DFT results

compound  symmetry  theory  result
monoclinic ReCl<sub>4</sub>  P2/c  r2SCAN+rVV10  formation energy per atom -0.9 eV per atom
cubic La<sub>3</sub>GaBr<sub>3</sub>  Pm-3m  r2SCAN+rVV10  total magnetic moment per atom 0.0 Bohr magnetons per atom